When MgH2 in Pnma is calculated with r²SCAN, the softest optical mode frequency at q = 0 (negative if unstable) is 127.8 cm-1, the mean electronic dielectric constant ε∞ is 4.961 and the long-wavelength index of refraction (isotropic average) is 2.227. Measurements on MgH2 (P42/mnm) find a refractive index of 1.95 (at 589 nm, middle principal value).
When orthorhombic tridymite (silica) in C2221 is calculated with r²SCAN+D3(BJ), the softest optical mode frequency at q = 0 (negative if unstable) is 55.16 cm-1, the mean electronic dielectric constant ε∞ is 2.193 and the long-wavelength index of refraction (isotropic average) is 1.481. Measurements on SiO2 (amorphous) find an electronic permittivity of 2.13 (293 K, square of refractive index). Measurements on SiO2 (quartz) find a refractive index of 1.544 (at 589 nm, single tabulated index).
We ran PET-OMAD-S (machine-learned potential) on Pt2AgZn in P4/mmm and found that its softest optical mode frequency at q = 0 (negative if unstable) is 73.47 cm-1.
When Ge5Si7 in Pmm2 is calculated with GFN1-xTB (tight binding), the softest optical mode frequency at q = 0 (negative if unstable) is 58.73 cm-1.